DFT results

O vacancy near the (11-20)-oriented 4H-SiC/SiO₂ interface, within a-SiO₂, 4.9 Å beyond interface 1, first shell of 2 Si | TASK (remark: one site in one model; a metastable level in HSE06; not converged with the cell's size; the same calculation in HSE06 missed its lab check) | trap energy E_T − E_V for the +2/+1 transition, with E_V of 4H-SiC: 2.21 eV